Simulation summary

At the r2SCAN level, Au at the Σ5 (001) twist grain boundary in bcc Mo (one solute atom per 0.99 nm²) (remark: not checked against measurements) shows an E(solute at its most stable site on either fracture surface) − E(solute on a substitutional site in bulk Mo) of -2.54 eV.